Computed values

Within r2SCAN, CaTa2O3(PO4)2 in #15 is found to have a NN P–O separation of 1.51 Å, a NN Ta–O separation of 1.88 Å and a NN Ca–O separation of 2.34 Å.
Within r2SCAN, Mg2RhSi in #194 is found to have a NN Rh–Si separation of 2.41 Å and a NN Mg–Si separation of 2.81 Å.
Mo3Si4 in I4/mmm was studied in r2SCAN, where its NN Mo–Si separation equals 2.56 Å.
Within r²SCAN+rVV10, CuAu-ordered Ga2SbAs in P-4m2 is found to have a NN Ga–As separation of 2.49 Å and a NN Ga–Sb separation of 2.61 Å.
Within r2SCAN, Zr3C2P in #194 is found to have a NN Zr–C separation of 2.32 Å and a NN Zr–P separation of 2.67 Å.
LaMgCu in #189 was studied in r2SCAN, where its NN Mg–Cu separation equals 2.73 Å and its NN La–Cu separation equals 3.10 Å.
C4H6O2N2 in #14 was studied in r²SCAN+rVV10, where its NN H–N separation equals 1.03 Å, its NN C–H separation equals 1.09 Å and its NN C–O separation equals 1.25 Å.
Within r2SCAN, Li2CeThSe4 in #10 is found to have a NN Li–Se separation of 2.84 Å, a NN Th–Se separation of 2.93 Å and a NN Ce–Se separation of 2.99 Å.
Cu2NiGeO4 in #10 was studied in r²SCAN+U, where its NN Cu–O separation equals 1.84 Å, its NN Ge–O separation equals 1.86 Å and its NN Ni–O separation equals 2.04 Å.
LaY3S4 in #65 was studied in r2SCAN, where its NN Y–S separation equals 2.73 Å and its NN La–S separation equals 2.89 Å.
KSr2AcS4 in #10 was studied in r²SCAN+rVV10, where its NN Sr–S separation equals 2.97 Å, its NN Ac–S separation equals 2.99 Å and its NN K–S separation equals 3.08 Å.
Within r²SCAN+rVV10, Rb3Y2ThS6 in #12 is found to have a NN Y–S separation of 2.78 Å, a NN Th–S separation of 2.81 Å and a NN Rb–S separation of 3.27 Å.
Within r²SCAN+rVV10, KZnAsCl6 in P312 is found to have a NN Zn–Cl separation of 2.46 Å, a NN As–Cl separation of 2.50 Å and a NN K–Cl separation of 3.07 Å.
Ni5Pd2Pt5 in #12 was studied in r2SCAN, where its NN Ni–Pt separation equals 2.54 Å, its NN Ni–Pd separation equals 2.64 Å and its NN Pd–Pt separation equals 2.66 Å.
LiYNi2Ge2 in #164 was studied in r2SCAN, where its NN Ni–Ge separation equals 2.37 Å, its NN Li–Ni separation equals 2.53 Å and its NN Y–Ge separation equals 2.99 Å.
LaMg8Sb6 in #148 was studied in r²SCAN+rVV10, where its NN Mg–Sb separation equals 2.81 Å and its NN La–Sb separation equals 3.24 Å.
Within r2SCAN, MgZr2Ta in Pmmm is found to have a NN Zr–Ta separation of 2.98 Å and a NN Mg–Zr separation of 3.12 Å.
Within r2SCAN, Mg2Pt9Zn in #123 is found to have a dNN(Pt–Pt) of 2.75 Å, a NN Pt–Zn separation of 2.75 Å and a NN Mg–Pt separation of 2.77 Å.
Within r2SCAN, SrPt2Zn3 in P6/mmm is found to have a NN Pt–Zn separation of 2.60 Å and a NN Sr–Pt separation of 3.22 Å.
Within r2SCAN, TlCuO in #119 is found to have a NN Cu–O separation of 1.84 Å and a NN Tl–O separation of 2.45 Å.
Hf4NbZn3 in #123 was studied in r2SCAN, where its NN Hf–Zn separation equals 2.86 Å and its NN Hf–Nb separation equals 2.92 Å.
Within r2SCAN, SrY2CrN4 in #63 is found to have a NN Cr–N separation of 1.80 Å, a NN Y–N separation of 2.32 Å and a NN Sr–N separation of 2.82 Å.
Within r2SCAN, CeZnGeH in P3m1 is found to have a NN Zn–H separation of 1.81 Å, a NN Ce–H separation of 2.45 Å and a NN Zn–Ge separation of 2.46 Å.
Y4Sc3Rh2 in #12 was studied in r2SCAN, where its NN Sc–Rh separation equals 2.63 Å, its NN Y–Rh separation equals 2.80 Å and its NN Y–Sc separation equals 3.40 Å.
Within r²SCAN+rVV10, C14H12N4O3 in P-1 is found to have a NN C–H separation of 1.08 Å, a NN C–O separation of 1.21 Å, a NN C–N separation of 1.30 Å and a dNN(C–C) of 1.39 Å.
Within r2SCAN, LaPdGe2 in #71 is found to have a dNN(Ge–Ge) of 2.47 Å, a NN Pd–Ge separation of 2.52 Å and a NN La–Ge separation of 3.11 Å.
Within r2SCAN, La3Rh9B2As in #164 is found to have a NN Rh–B separation of 2.09 Å, a NN Rh–As separation of 2.36 Å and a NN La–Rh separation of 3.07 Å.
Sc2Rh5Si3 in #36 was studied in r2SCAN, where its NN Rh–Si separation equals 2.33 Å, its NN Sc–Si separation equals 2.66 Å and its NN Sc–Rh separation equals 2.75 Å.
Within r2SCAN, Hf3IrC in Cmcm is found to have a NN Hf–C separation of 2.29 Å and a NN Hf–Ir separation of 2.72 Å.
Within r²SCAN+rVV10, RbP2Po in #11 is found to have a dNN(P–P) of 2.22 Å, a NN P–Po separation of 2.61 Å and a NN Rb–P separation of 3.51 Å.
Within r2SCAN, Hf2Mn3Fe in #166 is found to have a NN Mn–Fe separation of 2.53 Å, a dNN(Mn–Mn) of 2.53 Å and a NN Hf–Fe separation of 2.96 Å.
Within r2SCAN, HfRh4Ga3 in P4/mmm is found to have a NN Rh–Ga separation of 2.60 Å and a NN Hf–Rh separation of 2.72 Å.